Computed values

[ωB97X-D3(BJ)] the transition state of the gas-phase ligand exchange SiCl4 + AlI3 → SiCl3I + AlClI2, singlet path: breaking Si–Cl bond length = 2.32 Å, MBO of the breaking Si–Cl bond = 0.70, breaking Al–I bond length = 2.56 Å, MBO of the breaking Al–I bond = 0.79, length of the developing silicon–iodine bond = 2.72 Å, MBO of the forming Si–I bond = 0.70
[ωB97X-D3(BJ)] gas-phase reaction SiCl(CH3)3 + SiF(OH)(OSiH3)2 → Si(CH3)3(OSiF(OSiH3)2) + HCl, second reactant: a molecular model of a silanol beside a fluoride; surface modeled: silica: internuclear separation of the reacting Si–Cl bond in the first reactant = 2.08 Å, Si-Cl Mayer BO (reacting bond, reactant 1) = 1.09, q(Si) (Hirshfeld, reactant 1) = 0.39 e, second reactant's reacting H–O bond length = 0.96 Å, Mayer's bond order for the reacting hydrogen-oxygen bond in the second-listed reactant = 0.93
[ωB97X-D3(BJ)] gaseous SiClI2⁺, singlet, cation of: chlorodiiodosilyl radical: Si–Cl distance = 1.965 Å, center–ligand internuclear distance R(Si–I) = 2.305 Å, θ_Cl-Si-I = 119 °, θ(I–Si–I) = 123 °
[ωB97X-D3(BJ)] the transition state of the gas-phase ligand exchange AlCl3 + Si2H6 → AlHCl2 + SiH3SiH2Cl, singlet path: length of the developing silicon–chlorine bond = 2.40 Å, MBO of the forming Si–Cl bond = 0.56
[B3LYP-D4/C-PCM] the transition state in the aqueous cleavage of the Si-Cl bond of Si(OSiH3)3-Cl (a cluster model of SiO2 with leftover Cl) by water, 3 further explicit waters, in pure water, direct path with no adduct; at this point: Si-O forms, Si-Cl breaks and 2 H transfers: silicon–chlorine separation along the bond to the leaving group = 2.179 Å, magnitude of the imaginary wavenumber = 146 cm-1, r(Si–O, forming) = 2.351 Å, angle between the forming bond and the leaving-group bond = 179 °
[ωB97X-D3(BJ)] gas-phase reaction SiCl3(CH2CH2CH3) + Si(OH)3(Si(OH)3) → Si(OH)3(SiCl2(CH2CH2CH3)) + SiCl(OH)3, second reactant: a molecular model of an oxygen vacancy, which is an Si-Si bond; surface modeled: silica: internuclear separation of the reacting Si–Cl bond in the first reactant = 2.04 Å, Si-Cl Mayer BO (reacting bond, reactant 1) = 1.20, q(Si) (Hirshfeld, reactant 1) = 0.36 e, length of the reacting Si–Si bond in the second reactant = 2.32 Å, Si–Si Mayer BO (reacting bond of reactant 2) = 0.88, Hirshfeld stockholder charge on the Si atom where the second reactant reacts = 0.42 e
[B3LYP-D4/C-PCM] second transition state in the aqueous cleavage of the Si-Cl bond of Si(SiH3)3-Cl (a cluster model of silicon after a halogen's etch) by acid hydrolysis with H3O⁺, 3 further explicit waters, etchant at 1 mol/L, associative path; at this point: Si-Cl breaks and H transfer: silicon–chlorine separation along the bond to the leaving group = 3.052 Å, magnitude of the imaginary wavenumber = 539 cm-1
[ωB97X-D3(BJ)] TS for the homogeneous vapor-phase exchange of ligands that converts SiCl₄ and SiH₃N(CH₃)₂ into SiCl₃N(CH₃)₂ and SiH₃Cl, S = 0 pathway: breaking Si–Cl bond length = 2.44 Å, MBO of the breaking Si–Cl bond = 0.54, breaking Si–N bond length = 1.98 Å, MBO of the breaking Si–N bond = 0.66, length of the developing silicon–nitrogen bond = 1.84 Å, MBO of the forming Si–N bond = 0.87
[ωB97X-D3(BJ)] the transition state of the gas-phase reaction SiCl(CH3)3 + Si(NH2)(OSiH3)3 → Si(CH3)3(NHSi(OSiH3)3) + HCl, singlet path, step 1 of 2; second reactant: a molecular model of an amino group on oxide; surface modeled: silicon oxynitride: silicon–chlorine distance for the bond that the reaction cleaves = 2.44 Å, MBO of the Si–Cl bond that breaks in the reaction = 0.60, hydrogen–nitrogen distance for the bond that the reaction cleaves = 1.02 Å, MBO of the H–N bond that breaks in the reaction = 0.89, Si–N separation for the bond created by the reaction = 2.02 Å, Mayer bond order for the silicon–nitrogen bond established in the course of the reaction = 0.65
[ωB97X-D3(BJ)] gas-phase formation of Si(CH₃)₃(NHNH₂) and HCl from SiCl(CH₃)₃ and N₂H₄ by protonolysis: internuclear separation of the reacting Si–Cl bond in the first reactant = 2.08 Å, Si-Cl Mayer BO (reacting bond, reactant 1) = 1.09, q(Si) (Hirshfeld, reactant 1) = 0.39 e, second reactant's reacting H–N bond length = 1.02 Å, Mayer's bond order for the reacting hydrogen-nitrogen bond in the second-listed reactant = 0.99
[ωB97X-D3(BJ)] the transition state of the gas-phase reaction SiCl3(CH2CH2CH3) + SiF(OSiH3)3 → SiFCl2(CH2CH2CH3) + SiCl(OSiH3)3, singlet path; second reactant: a molecular model of a fluoride; surface modeled: silica: breaking Si–Cl bond length = 2.62 Å, MBO of the breaking Si–Cl bond = 0.38, breaking Si–F bond length = 1.84 Å, MBO of the breaking Si–F bond = 0.54, length of the developing silicon–fluorine bond = 1.73 Å, MBO of the forming Si–F bond = 0.71
[ωB97X-D3(BJ)] gas-phase adduct of Mo(CO)₅ with SiH₂Cl₂ preceding oxidative addition to form Mo(SiH₂Cl)Cl(CO)₅, singlet spin state: silicon–chlorine distance for the bond that the reaction cleaves = 2.06 Å, MBO of the Si–Cl bond that breaks in the reaction = 1.16, Mo–Si separation for the bond created by the reaction = 2.56 Å, Mayer bond order for the molybdenum–silicon bond established in the course of the reaction = 0.59, Mo–Cl separation for the bond created by the reaction = 3.94 Å, Mayer bond order for the molybdenum–chlorine bond established in the course of the reaction = 0.03
[ωB97X-D3(BJ)] the gas-phase reaction SiCl(CH3)3 + Si(O)(OSiH3)2 → Si(CH3)3(OSiCl(OSiH3)2), second reactant: a molecular model of a silanone, which is an Si=O; surface modeled: silica: Si···Cl separation in the product after cleavage of this bond = 3.80 Å, Mayer bond order (MBO) of the cleaved Si–Cl bond in the product = 0.00, Si-O distance in the product (new bond) = 1.67 Å, Mayer bond order of the product's new silicon–oxygen bond = 1.01, Si-Cl distance in the product (new bond) = 2.06 Å, Mayer bond order of the product's new silicon–chlorine bond = 1.12
[ωB97X-D3(BJ)] first-order saddle point on the gas-phase potential energy surface for HfCl₄ + cyclo[OSiH₂OSiH₂OSiH₂] → Hf(OSiH₂OSiH₂OSiH₂Cl)Cl₃, singlet path; second reactant: a molecular model of a siloxane ring of three Si; surface modeled: silica: length of the developing silicon–chlorine bond = 2.29 Å, MBO of the forming Si–Cl bond = 0.69
[ωB97X-D3(BJ)] insertion reaction SiCl₄ + SiH₂ → SiH₂ClSiCl₃ in the gas phase: Si···Cl separation in the product after cleavage of this bond = 3.51 Å, Mayer bond order (MBO) of the cleaved Si–Cl bond in the product = 0.02, Si-Si distance (new bond in the product) = 2.32 Å, Si-Si Mayer bond order (new bond in the product) = 0.91, Si-Cl distance in the product (new bond) = 2.05 Å, Mayer bond order of the product's new silicon–chlorine bond = 1.15
[ωB97X-D3(BJ)] TS for the homogeneous vapor-phase exchange of ligands that converts MoOCl₃ and SiH(CH₃)₃ into MoH(O)Cl₂ and SiCl(CH₃)₃, doublet PES: length of the developing silicon–chlorine bond = 2.50 Å, MBO of the forming Si–Cl bond = 0.47
[ωB97X-D3(BJ)] gas-phase adduct of RhCl(PF₃)₂ with SiH₂Cl₂ preceding oxidative addition to form Rh(SiH₂Cl)Cl₂(PF₃)₂, singlet spin state: silicon–chlorine distance for the bond that the reaction cleaves = 2.12 Å, MBO of the Si–Cl bond that breaks in the reaction = 0.91, Rh–Si separation for the bond created by the reaction = 3.63 Å, Mayer bond order for the rhodium–silicon bond established in the course of the reaction = 0.00, Rh–Cl separation for the bond created by the reaction = 2.44 Å, Mayer bond order for the rhodium–chlorine bond established in the course of the reaction = 0.41
[ωB97X-D3(BJ)] the transition state of the gas-phase reaction MoOCl4 + cyclo[OSiH2OSiH2OSiH2] → MoO(OSiH2OSiH2OSiH2Cl)Cl3, singlet path; second reactant: a molecular model of a siloxane ring of three Si; surface modeled: silica: length of the developing silicon–chlorine bond = 2.29 Å, MBO of the forming Si–Cl bond = 0.70
[ωB97X-D3(BJ)] oxidative addition PtCl₂(CO)₂(g) + SiH₂Cl₂(g) → Pt(SiH₂Cl)Cl₃(CO)₂(g): Si···Cl separation in the product after cleavage of this bond = 3.28 Å, Mayer bond order (MBO) of the cleaved Si–Cl bond in the product = 0.06, Pt-Si distance in the product (new bond) = 2.35 Å, Mayer bond order of the product's new platinum–silicon bond = 0.73, Pt-Cl distance in the product (new bond) = 2.31 Å, Mayer bond order of the product's new platinum–chlorine bond = 0.80
[ωB97X-D3(BJ)] transition state of the gas-phase oxidative addition Ru(CH3)Cp(CO) + SiH2Cl2 → Ru(SiH2Cl)(CH3)CpCl(CO), S = 0 pathway: breaking Si–Cl bond length = 2.14 Å, MBO of the breaking Si–Cl bond = 0.87, length of the developing ruthenium–silicon bond = 2.70 Å, MBO of the forming Ru–Si bond = 0.35, length of the developing ruthenium–chlorine bond = 2.42 Å, MBO of the forming Ru–Cl bond = 0.51
[PBE0-D3(BJ)] gaseous SiCl4(PH3): R(Si-Cl), central atom-ligand = 2.023 Å, R(Si-P), central atom-ligand = 4.159 Å, intrinsic atomic orbital (IAO) charge of the central Si atom = 1.13 e, atoms-in-molecules (AIM) charge of the central Si atom = 2.96 e
[ωB97X-D3(BJ)] prereaction complex for the ligand exchange Al(CH₃)₂Cl(g) + SiH₃N(CH₃)₂(g) → Al(N(CH₃)₂)(CH₃)₂(g) + SiH₃Cl(g), singlet spin state: Si–Cl separation for the bond created by the reaction = 3.25 Å, Mayer bond order for the silicon–chlorine bond established in the course of the reaction = 0.07
[B3LYP-D4/C-PCM] intermediate in the aqueous cleavage of the Si-Cl bond of Si(OSiH3)(OH)2-Cl (a cluster model of SiO2 with leftover Cl) by acid hydrolysis with H3O⁺, 3 further explicit waters, etchant at 1 mol/L, associative path; at this point: adduct: silicon–chlorine separation along the bond to the leaving group = 2.315 Å
[ωB97X-D3(BJ)] saddle point for the gas-phase SiHCl₃ + HCOOH → SiHCl₂OCHO + HCl protonolysis reaction, S = 0 pathway: breaking Si–Cl bond length = 2.27 Å, MBO of the breaking Si–Cl bond = 0.81, breaking H–O bond length = 1.02 Å, MBO of the breaking H–O bond = 0.80, length of the developing silicon–oxygen bond = 1.87 Å, MBO of the forming Si–O bond = 0.66
[B3LYP-D4/C-PCM] transition state in the aqueous cleavage of the Si-Cl bond of Si(OSiH3)(OH)2-Cl (a cluster model of SiO2 with leftover Cl) by OH⁻, 3 further explicit waters, etchant at 1 mol/L, direct path with no adduct; at this point: Si-O forms and Si-Cl breaks: silicon–chlorine separation along the bond to the leaving group = 2.302 Å, magnitude of the imaginary wavenumber = 155 cm-1, r(Si–O, forming) = 2.189 Å, angle between the forming bond and the leaving-group bond = 171 °
[ωB97X-D3(BJ)] gaseous SiCl2(NCO)⁻, singlet, anion of: dichloro(isocyanato)silicon: center–ligand internuclear distance R(Si–Cl) = 2.191 Å, Si–N distance = 1.810 Å, θ(Cl–Si–Cl) = 98 °, θ_Cl-Si-N = 96 °
[ωB97X-D3(BJ)] gas-phase oxidative addition Ru(cymene) + SiH2Cl2 → Ru(SiH2Cl)(cymene)Cl, cymene: p-cymene: second reactant's reacting Si–Cl bond length = 2.04 Å, Mayer's bond order for the reacting silicon-chlorine bond in the second-listed reactant = 1.18, Hirshfeld charge of the silicon atom in the second reactant = 0.35 e
[ωB97X-D3(BJ)] gaseous SiCl3(NHtBu)⁺, doublet, cation of: (tert-butylamino)trichlorosilane: center–ligand internuclear distance R(Si–Cl) = 1.993 Å, Si–N distance = 1.823 Å, smallest Cl–Si–Cl bond angle = 113 °, max. bond angle Cl-Si-Cl = 114 °, smallest angle subtended at silicon by its chlorine and nitrogen neighbours = 103 °, largest ∠Cl–Si–N = 107 °
[ωB97X-D3(BJ)] oxidative addition RhH(CO)₃(g) + SiH₂Cl₂(g) → RhH(SiH₂Cl)Cl(CO)₃(g): Si···Cl separation in the product after cleavage of this bond = 2.80 Å, Mayer bond order (MBO) of the cleaved Si–Cl bond in the product = 0.17, Rh-Si distance in the product (new bond) = 2.34 Å, Mayer bond order of the product's new rhodium–silicon bond = 0.79, Rh-Cl distance in the product (new bond) = 2.36 Å, Mayer bond order of the product's new rhodium–chlorine bond = 0.79
[ωB97X-D3(BJ)] reaction of SiCl₄ with SiH₂Cl₂ to form SiHCl₂SiCl₃ and HCl in the gas phase: internuclear separation of the reacting Si–Cl bond in the first reactant = 2.02 Å, Si-Cl Mayer BO (reacting bond, reactant 1) = 1.25, q(Si) (Hirshfeld, reactant 1) = 0.34 e, second reactant's reacting H–Si bond length = 1.47 Å, Mayer's bond order for the reacting hydrogen-silicon bond in the second-listed reactant = 0.94
[ωB97X-D3(BJ)] transition structure for the gas-phase conversion of MoCl₅ and Si(NH₂)₄ into Mo(NH₂)Cl₄ and SiCl(NH₂)₃, doublet path; second reactant: a molecular model of an amino group; surface modeled: silicon nitride: length of the developing silicon–chlorine bond = 2.21 Å, MBO of the forming Si–Cl bond = 0.72
[ωB97X-D3(BJ)] entrance-channel complex of the gas-phase SiCl(CH₃)₃ + Al(CH₃)₃ → Si(CH₃)₄ + Al(CH₃)₂Cl exchange reaction, singlet spin state: silicon–chlorine distance for the bond that the reaction cleaves = 2.12 Å, MBO of the Si–Cl bond that breaks in the reaction = 0.91, aluminum–carbon distance for the bond that the reaction cleaves = 1.97 Å, MBO of the Al–C bond that breaks in the reaction = 1.03, Si–C separation for the bond created by the reaction = 3.94 Å, Mayer bond order for the silicon–carbon bond established in the course of the reaction = 0.00